Task: estimate the HSE06 result for a tungsten-for-silicon substitution (W_{Si}) in zircon-type HfSiO4.
Answer: nearest-neighbour distance dNN of W (neighbour: O), charge +2 1.74 Å, W dopant offset from the lattice site at q = +2 0.00 Å, nearest-neighbour distance dNN of W (neighbour: O), charge +1 1.80 Å, W dopant offset from the lattice site at q = +1 0.00 Å, nearest-neighbour distance dNN of W (neighbour: O), charge 0 1.83 Å and W dopant offset from the lattice site at q = 0 0.05 Å